Computed values

HSE06 on r2SCAN geometries predicts that an O atom (bonded to 3 Ga at 1.88 to 1.96 Å) in indium gallium oxide (amorphous, 1 In per 2 Ga) (defect-free, melt-quenched sample 5) (remark: such values missed their lab check; a learned potential made the glass) has a ¹⁷O C_Q of 4.77 MHz. LAK on r2SCAN geometries predicts that an O atom (bonded to 3 In and 1 Zn; 3.96 Å from the defect) at interstitial H (charge -1; as a hydroxyl; nearest metals Ga at 2.3 Å, Zn at 2.6 Å, In at 2.7 Å, Ga at 2.7 Å and Ga at 3.0 Å) in amorphous In-Ga-Zn-O (In:Ga:Zn = 3:2:1) (remark: such values missed their lab check; a learned potential made the glass; it may ionize in a larger cell; metals trap two of the electrons, and in HSE06 such forms are almost never as stable as charge +1; the sign means little, as η is near 1) has a ¹⁷O C_Q of 2.35 MHz. r2SCAN predicts that an O atom (bonded to 4 In at 2.07 to 2.38 Å) in indium zinc oxide (amorphous, 5 In per 1 Zn) (defect-free, melt-quenched sample 4) (remark: such values missed their lab check; a learned potential made the glass) has a ¹⁷O C_Q of 2.81 MHz and a η (EFG) of 0.21. r2SCAN predicts that an O atom (bonded to 1 Ga and 2 Zn at 1.81 to 1.91 Å) in gallium zinc oxide (amorphous, 1 Ga per 1 Zn) (defect-free, melt-quenched sample 6) (remark: such values missed their lab check; a learned potential made the glass; the sign means little, as η is near 1) has a ¹⁷O C_Q of 4.68 MHz and a η (EFG) of 0.90. LAK on r2SCAN geometries predicts that an O atom (bonded to 1 In and 2 Ga; 2.91 Å from the defect) at interstitial H (charge +1; as a hydroxyl; nearest metals Ga at 2.4 Å, Ga at 2.5 Å, Ga at 3.2 Å, Ga at 3.2 Å and In at 3.5 Å) in amorphous In-Ga-Zn oxide (In:Ga:Zn = 2:3:1) (remark: such values missed their lab check; a learned potential made the glass; includes a lasting rearrangement of the glass; the sign means little, as η is near 1) has a ¹⁷O C_Q of 2.92 MHz. r2SCAN predicts that an O atom (bonded to 2 In and 1 Zn at 1.91 to 2.26 Å) in indium zinc oxide (amorphous, 2 In per 1 Zn) (defect-free, melt-quenched sample 4) (remark: such values missed their lab check; a learned potential made the glass) has a ¹⁷O C_Q of 3.57 MHz and a η (EFG) of 0.23. LAK on r2SCAN geometries predicts that an O atom (bonded to 1 In, 1 Ga and 1 Zn; 3.11 Å from the defect) at an O vacancy holding one H (charge +1; as H on metal; the missing O was bonded to 1 In, 1 Ga and 2 Zn; nearest metals Zn at 1.9 Å, Zn at 1.9 Å, In at 2.2 Å, Ga at 2.5 Å and Ga at 3.6 Å) in amorphous In-Ga-Zn-O (In:Ga:Zn = 1:4:1) (remark: such values missed their lab check; a learned potential made the glass) has a ¹⁷O C_Q of 4.68 MHz. r2SCAN gives an O atom (bonded to 1 In and 3 Zn at 1.90 to 2.24 Å) in indium zinc oxide (amorphous, 1 In per 2 Zn) (defect-free, melt-quenched sample 7) (remark: such values missed their lab check; a learned potential made the glass) a ¹⁷O C_Q of 3.59 MHz and a η (EFG) of 0.87. HSE06 on r2SCAN geometries predicts that an O atom (bonded to 2 Ga and 1 Zn; 3.05 Å from the defect) at an O vacancy (charge +2; the missing O was bonded to 2 Ga and 1 Zn; nearest metals Ga at 2.3 Å, Ga at 2.5 Å, Ga at 2.6 Å, Zn at 3.1 Å and Ga at 3.4 Å) in amorphous Ga-Zn oxide (Ga:Zn = 2:1) (remark: such values missed their lab check; a learned potential made the glass) has a ¹⁷O C_Q of 6.52 MHz. r2SCAN gives an O atom (bonded to 2 In and 1 Ga; 3.45 Å from the defect) at an O vacancy (charge +2; the missing O was bonded to 1 In and 2 Ga; nearest metals Ga at 2.2 Å, Ga at 2.3 Å, In at 2.5 Å, Ga at 2.8 Å and Ga at 3.6 Å) in indium gallium oxide (amorphous, 1 In per 1 Ga) (remark: such values missed their lab check; a learned potential made the glass) a ¹⁷O C_Q of 4.59 MHz and a η (EFG) of 0.51. HSE06 on r2SCAN geometries predicts that an O atom (bonded to 1 In and 3 Zn; 2.98 Å from the defect) at an O vacancy with one H 2.3 Å away (charge -1; as H on metal; the missing O was bonded to 1 Ga and 3 Zn; the metals nearest to the vacant site are Ga at 1.5 Å, Zn at 1.7 Å, Zn at 1.7 Å, Zn at 2.6 Å and In at 3.4 Å) in amorphous In-Ga-Zn oxide (In:Ga:Zn = 1:3:6) (remark: such values missed their lab check; a learned potential made the glass; metals trap two of the electrons, and in HSE06 such forms are almost never as stable as charge +1) has a ¹⁷O C_Q of 1.24 MHz.